Simulation summary

Mg$_{2}$CdS$_{2}$Se (Cmc2$_{1}$, No. 36), gold incorporated on the magnesium sublattice (Au$_\text{Mg}$), on 1 of 12 sublattice sites by mBJ -> net μ$_{spin}$ per cell 1 μ_B, maximum spin magnetic moment on a single atom 0.297 μ_B
Ca$_{2}$Zn$_{4}$Ga$_{3}$Al (P$\bar{4}$m2, No. 115), cadmium incorporated on the zinc sublattice (Cd$_\text{Zn}$) (site 2 of 3), on 1 of 16 sublattice sites by DFT-r2SCAN -> density of electronic states g(E) within roughly 0.4 eV on either side of the Fermi level 0.320 states/eV per atom
SrBiO2Br (P21/m), (010) surface, 4.2 Å film by DFT-PBEsol -> computed VBM–CBM gap 3.11 eV
V2IrC (P63/mmc), (11-20) surface, 4.2 Å film by DFT-HSE06 -> computed VBM–CBM gap 0.00 eV
Sr3Au2Ge2, (001) film, about 14 Å thick (on the ordered crystal's own axes), with Ba for the outermost Sr by DFT-PBEsol -> average nearest-neighbor distance ⟨d$_{NN}$⟩ 2.832 Å, height difference Δz between the highest and lowest atoms 13.05 Å, shortest interatomic distance between a substituted site and the remainder of the film 3.259 Å
rutile MgF2 (P42/mnm), (100) surface, 13.9 Å film by r2SCAN+D4 -> surface energy γ 0.97 J m-2
LaAu2GaSi (P4/nmm), (100) surface, 10.8 Å film by DFT-PBEsol -> density of electronic states g(E) within roughly 0.2 eV on either side of the Fermi level 0.505 states/eV per atom
Zr$_{5}$Al$_{3}$N (P6$_{3}$/mcm, No. 193), gallium incorporated on the aluminum sublattice (Ga$_\text{Al}$), on 1 of 12 sublattice sites by DFT-r2SCAN -> lattice parameter a 8.207 Å, c 5.661 Å, doped-site bond distance d$_{avg}$, averaged over the 13 nearest neighbours 3.095 Å, relative variation of the volume per atom -0.169 %
Pb2ZrTiO6 (Cm), neutral Zr vacancy, 40-atom cell by MS2 (remark: doubtful) -> computed maximum gap around the Fermi energy 1.194 eV
Ca$_{2}$LaZn$_{3}$ (101) surface (P4/mmm, No. 123), 10.3 Å slab by DFT-r2SCAN -> surface energy γ 0.98 J m-2
MgZr$_{2}$Mo (P4/mmm, No. 123) by vdW-DF-cx (remark: doubtful: it includes the strain energy of another functional's geometry) -> formation enthalpy 0.00 eV per atom
In$_{3}$Al$_{2}$GaAs$_{3}$Sb$_{3}$ (P31m, No. 157) by DFT-r2SCAN -> volume 28.8 Å^3/atom
MgSnAt4 (C2/m), sheet, 2 layers by rVV10 -> E$_{vac}$ − E$_{VBM}$ 5.36 eV
MgHfTi$_{2}$O$_{7}$ (C2, No. 5) by AM05 -> computed maximum gap around the Fermi energy 3.866 eV, computed energy of the lowest unoccupied state relative to the highest occupied state 3.866 eV
Hf3Zr4TiN8 (Cm), neutral N vacancy (site 8 of 8), 48-atom cell, from the pure elements by DFT (LDA) (remark: doubtful: it includes the strain energy of another functional's geometry) -> formation energy E$_{f}$ 4.59 eV
BaCaBiBr (10$\bar{1}$1) surface (R$\bar{3}$m, No. 166), 4.5 Å slab by HISS -> computed lowest direct bandgap 2.306 eV
WRh (P4/mmm, No. 123) by DFT-PBEsol -> formation enthalpy -0.19 eV per atom
Sc2Se (P-3m1) by DFT-PBEsol -> density of electronic states g(E) within roughly 0.4 eV on either side of the Fermi level 1.110 states/eV per atom
W$_{2}$P$_{3}$ (C2/m, No. 12), sulfur incorporated on the phosphorus sublattice (S$_\text{P}$) (site 1 of 3), on 1 of 18 sublattice sites by r2SCAN+SOC -> density of electronic states g(E) within roughly 0.4 eV on either side of the Fermi level 0.335 states/eV per atom
tetragonal tungsten(VI) oxide (P4/ncc, No. 130), nickel incorporated on the tungsten sublattice (Ni$_\text{W}$), dopant: Ni, 25% by DFT-r2SCAN -> net μ$_{spin}$ per cell 2 μ_B, maximum spin magnetic moment on a single atom 0.994 μ_B
Pd$_{8}$Au$_{2}$Te (110) surface (C2/m, No. 12), 11.6 Å slab by r2SCAN+SOC (remark: doubtful: it includes the strain energy of another functional's geometry) -> surface energy γ 1.48 J m-2
CaYPd4Al2 (P-6m2) by DFT-HSE06 -> computed VBM–CBM gap 0.00 eV
GaSF (Pnnm, No. 58), atomically thin sheet, 2-layer by r2SCAN+D3(BJ) -> E$_{vac}$ − E$_{VBM}$ 8.80 eV
NbPdCu$_{4}$ (F$\bar{4}$3m, No. 216), neutral missing palladium atom (v$_\text{Pd}$), 24-atom supercell, referenced to the pure elements by DFT-HSE06 (remark: doubtful: it includes the strain energy of another functional's geometry) -> formation energy E$_{f}$ 3.59 eV
Ta$_{2}$NbMo$_{3}$ (P4/mmm, No. 123), neutral molybdenum antisite on the niobium site (Mo$_\text{Nb}$), 24-atom supercell, referenced to the pure elements by DFT-PBEsol -> formation energy E$_{f}$ 0.02 eV
CsAuF$_{6}$ (cesium hexafluoroaurate) (R$\bar{3}$, No. 148), (11$\bar{2}$0) surface, 8.0 Å slab by HISS -> electron affinity 5.88 eV
Zn$_{4}$O$_{3}$S (I$\bar{4}$2m, No. 121) by DFT-r2SCAN -> lattice parameter a 4.792 Å, c 9.386 Å, density 5.263 g/cm^3, average nearest-neighbor distance ⟨d$_{NN}$⟩ 2.026 Å, shortest interatomic contact 1.985 Å
Cs$_{3}$K$_{2}$AuAs$_{2}$, (11$\bar{2}$0)-oriented film, ~9 Å thick, indexed on the ordered crystal's axes, outermost Au replaced by Ag by HISS+SOC -> computed VBM–CBM gap 0.71 eV
Sr$_{4}$FeSbO$_{8}$ (Cmmm, No. 65), nitrogen incorporated on the oxygen sublattice (N$_\text{O}$) (next to 1 Fe), on 1 of 16 sublattice sites by r2SCAN+rVV10 (remark: not the ground state) -> net μ$_{spin}$ per cell 9 μ_B, maximum spin magnetic moment on a single atom 4.005 μ_B
Zn$_{7}$S$_{5}$SeTe (R3m, No. 160), neutral missing zinc atom (v$_\text{Zn}$) (site 2 of 7), 42-atom supercell, referenced to the pure elements by DFT-r2SCAN -> formation energy E$_{f}$ 2.89 eV
La4YIn5 (P4/mmm) by PET-OMat-S (machine-learned potential) -> bulk modulus B 49 GPa
Mn2Ga3 (P4/m) by DFT (LDA) -> density of electronic states g(E) within roughly 0.4 eV on either side of the Fermi level 0.627 states/eV per atom, spin polarization near the Fermi level -16.23 %, maximum spin magnetic moment on a single atom 2.474 μ_B